Computed values

Task: estimate the PBEsol result for Nb3VN4 in P-6m2.
Answer: E_f -1.30 eV/atom

Task: estimate the RPBE result for AlGa3O6 in R3 (remark: doubtful: it includes the strain energy of another functional's geometry).
Answer: E_f -1.90 eV/atom